Calculated properties

[r2SCAN meta-GGA] Y2MnAuC in P4/mmm, #123: mean Bader atomic volume of yttrium = 15.1 Å³, mean Bader atomic volume of manganese = 16.1 Å³, mean Bader atomic volume of gold = 33.8 Å³, mean Bader atomic volume of carbon = 15.4 Å³
[r2SCAN meta-GGA] SrMn4Sb12 in Im-3, #204: mean Bader atomic volume of strontium = 20.7 Å³, mean Bader atomic volume of manganese = 14.1 Å³, mean Bader atomic volume of antimony = 30.8 Å³
[r2SCAN meta-GGA] Zr2Ti3Bi2 in C2/m, #12: mean Bader atomic volume of zirconium = 20.2 Å³, mean Bader atomic volume of titanium = 15.8 Å³, mean Bader atomic volume of bismuth = 32.4 Å³
[r²SCAN+U+rVV10] BaMnCl4 in I4_1/amd, #141: mean Bader atomic volume of barium = 26.2 Å³, mean Bader atomic volume of manganese = 14.3 Å³, mean Bader atomic volume of chlorine = 35.8 Å³
[r2SCAN meta-GGA] NiScIO6 in P-31c: mean Bader atomic volume of nickel = 9.7 Å³, mean Bader atomic volume of scandium = 8.3 Å³, mean Bader atomic volume of iodine = 8.4 Å³, mean Bader atomic volume of oxygen = 12.5 Å³
[r2SCAN meta-GGA] SrPd3As2 in C2/m, #12: mean Bader atomic volume of strontium = 18.5 Å³, mean Bader atomic volume of palladium = 18.2 Å³, mean Bader atomic volume of arsenic = 20.7 Å³
[r2SCAN meta-GGA] Ti3Co4Ge4 in Immm: mean Bader atomic volume of titanium = 10.5 Å³, mean Bader atomic volume of cobalt = 12.7 Å³, mean Bader atomic volume of germanium = 17.1 Å³
[r²SCAN+rVV10] C18H24CuN2O16S2 in P-1, #2: mean Bader atomic volume of nitrogen = 14.3 Å³, mean Bader atomic volume of hydrogen = 3.9 Å³, mean Bader atomic volume of copper = 9.5 Å³, mean Bader atomic volume of carbon = 9.0 Å³, mean Bader atomic volume of oxygen = 16.6 Å³, mean Bader atomic volume of sulfur = 5.5 Å³
[r2SCAN meta-GGA] NpRhIr2B2 in Cmmm, #65: mean Bader atomic volume of neptunium = 18.2 Å³, mean Bader atomic volume of rhodium = 14.8 Å³, mean Bader atomic volume of iridium = 16.7 Å³, mean Bader atomic volume of boron = 7.1 Å³
[r2SCAN meta-GGA] Be2Am2SiO7 in P-42_1m, #113: mean Bader atomic volume of beryllium = 1.4 Å³, mean Bader atomic volume of americium = 17.1 Å³, mean Bader atomic volume of silicon = 2.7 Å³, mean Bader atomic volume of oxygen = 13.6 Å³
[r2SCAN meta-GGA] Y3AuS6 in P-1, #2: mean Bader atomic volume of yttrium = 14.6 Å³, mean Bader atomic volume of gold = 21.4 Å³, mean Bader atomic volume of sulfur = 27.6 Å³
[r2SCAN meta-GGA] La2FeAgC in P4/mmm, #123: mean Bader atomic volume of lanthanum = 23.0 Å³, mean Bader atomic volume of iron = 18.6 Å³, mean Bader atomic volume of silver = 30.0 Å³, mean Bader atomic volume of carbon = 14.9 Å³
[r2SCAN meta-GGA] LaRuRhAs2 in I-4m2, #119: mean Bader atomic volume of lanthanum = 22.6 Å³, mean Bader atomic volume of ruthenium = 17.5 Å³, mean Bader atomic volume of rhodium = 17.5 Å³, mean Bader atomic volume of arsenic = 19.5 Å³
[r2SCAN meta-GGA] VIr in Cmmm, #65: mean Bader atomic volume of vanadium = 9.0 Å³, mean Bader atomic volume of iridium = 18.4 Å³
[r2SCAN meta-GGA] RhAuZn4 in Immm, #71: mean Bader atomic volume of rhodium = 17.5 Å³, mean Bader atomic volume of gold = 19.4 Å³, mean Bader atomic volume of zinc = 12.0 Å³
[r²SCAN+U] Sr2V3O8(OH) in P2_1/m, #11: mean Bader atomic volume of strontium = 16.8 Å³, mean Bader atomic volume of vanadium = 7.5 Å³, mean Bader atomic volume of oxygen = 14.7 Å³, mean Bader atomic volume of hydrogen = 1.4 Å³